compound	symmetry	system	theory	electron work function [eV]
MnGaAl2(100) surface	I4/mmm	slab thickness = 5.6 Å	r2SCAN meta-GGA	4.6
PdIn2(111) surface	Fm-3m	slab thickness = 11.0 Å	HSE06 hybrid DFT	3.9
ordered Ta0.5Nb0.5Mo(110) surface	P4/mmm	slab thickness = 4.5 Å	r²SCAN+SOC	4.5
NbRuAu(100) surface	Cmcm	slab thickness = 9.2 Å	r²SCAN+SOC	4.1
In2Au2Sn(010) surface	P2_1/m	slab thickness = 7.1 Å	r²SCAN+SOC	4.4
Sn3TeSe3(100) surface	P2_1/m	slab thickness = 8.8 Å	SOGGA	4.9
LaRuZn	P-62m	(10-10) surface, 6.0 Å film	GGA-PBEsol	2.9
Ti6GaN	R-3	(11-20) surface, 11.5 Å film	r2SCAN meta-GGA	3.7